Calculated properties

## TmHfNi4 (F-43m)
r2SCAN meta-GGA results
density: 11.58 g/cm³
energy above competing phases: 62 meV/atom
states at Fermi level: 0.62 per eV per atom

## CsFeO$_{2}$ (P2$_{1}$2$_{1}$2$_{1}$)
r2SCAN+U results
density: 4.91 g/cm³

## Cu$_{3}$O$_{4}$ (P2$_{1}$/c)
r2SCAN meta-GGA results
density: 5.96 g/cm³
energy above competing phases: -4 meV/atom
cohesive energy: 3.96 eV/atom
states at Fermi level: 0.35 per eV per atom

## LuYO$_{2}$I$_{2}$ (Pmma)
r2SCAN+rVV10 results
computed band gap: 3.73 eV

## Th3P4-type Th$_{3}$As$_{4}$
r2SCAN+U results
density: 9.37 g/cm³

## TlSbSe2 (P21/c)
r2SCAN+rVV10 results
net moment: 0.00 μB per atom

## CsNaSnAs$_{2}$ (I-4m2)
r2SCAN+rVV10 results
density: 4.71 g/cm³
energy above competing phases: 74 meV/atom
cohesive energy: 2.75 eV/atom

## Zr$_{5}$Cd$_{3}$ (P6$_{3}$/mcm)
DFT (PBE) results
computed band gap: 0.00 eV

## HfTiN$_{2}$Cl$_{2}$ (Pmm2)
HSE06 hybrid DFT results
computed band gap: 2.02 eV

## CsNb$_{2}$I$_{7}$ (Fdd2)
r2SCAN+rVV10 results
net moment: 0.00 μB per atom

## BaYFe$_{4}$O$_{8}$ (P1)
r2SCAN+U results
remark: the magnetic order is undecided
net moment: 0.00 μB per atom

## NaNbN$_{2}$ (R-3m)
DFT (PBE) results
density: 4.93 g/cm³
energy above competing phases: -150 meV/atom
cohesive energy: 5.43 eV/atom

## AlOF (Pmn2$_{1}$)
r2SCAN meta-GGA results
volume: 9.3 Å³ per atom

## NdInTe$_{2}$ (Fd-3m), no spin
DFT (PBE) results
remark: 4f levels left out
computed band gap: 0.32 eV

## Fe2MnGa (P4/mmm)
r2SCAN meta-GGA results
volume: 12.6 Å³ per atom

## GdPtAl$_{2}$ (Cmcm)
r2SCAN meta-GGA results
shear modulus: 55 GPa
Young's modulus: 139 GPa

## RbAgTe (P4/nmm)
HSEsol results
energy of formation: -0.72 eV per atom

## RhRuS3 (R32)
DFT (PBE) results
volume: 16.5 Å³ per atom

## Cs$_{3}$(OH)$_{3}$·2H$_{2}$O (Pm)
r2SCAN+rVV10 results
density: 3.93 g/cm³
energy above competing phases: 13 meV/atom
cohesive energy: 3.55 eV/atom

## CuTiF4 (P21/c)
r2SCAN+rVV10 results
energy of formation: -2.79 eV per atom

## AsF$_{3}$ (P31c)
r2SCAN+D4 results
energy of formation: -2.26 eV per atom

## CuHgPS$_{4}$ (Pc)
r2SCAN meta-GGA results
electronic permittivity by r2SCAN: 7.65

## Rb2MnCl5 (P4/mmm)
r2SCANh results
computed least direct gap: 1.99 eV
density: 2.74 g/cm³

## KNi2O4 (R-3m)
r2SCAN meta-GGA results
volume: 12.5 Å³ per atom

## CuFeO(AsO$_{4}$) (C2/c)
a study of an altermagnet's splitting in HSE06 (with r2SCAN+rVV10's k-mesh correction) results
mean altermagnetic splitting in HSE06: 0.093 eV

## β-AgVO$_{3}$ (Cm)
r2SCAN meta-GGA results
density: 5.51 g/cm³
cohesive energy: 5.07 eV/atom
experiment: AgVO3 (orthorhombic): density = 5200 kg/m³

## CdGeO$_{3}$ (I-42d)
r2SCAN meta-GGA results
computed least direct gap: 2.53 eV

## OsO$_{2}$F (C2/c)
r2SCAN+rVV10 results
energy of formation: -1.28 eV per atom

## CaCu$_{3}$Al$_{4}$O$_{12}$ (Im-3)
r2SCAN meta-GGA results
bulk modulus: 222 GPa

## RaSr$_{2}$SeBr$_{4}$ (I4/mcm)
r2SCAN+rVV10 results
density: 5.36 g/cm³
energy above competing phases: 61 meV/atom
cohesive energy: 4.16 eV/atom

## NaMo2F6 (Cmme)
r2SCAN+U results
computed band gap: 0.00 eV

## Mg$_{3}$(SO$_{4}$)$_{2}$(OH)$_{2}$ (C2/m)
HSE06 hybrid DFT results
computed least direct gap: 7.84 eV
density: 2.74 g/cm³
energy above competing phases: 12 meV/atom